Simulation summary

Q: What does DFT-PBEsol give for Mg4NbPd5 (P4/mmm, no. 123)?
A: The formation energy from the elements is -0.61 eV atom⁻¹.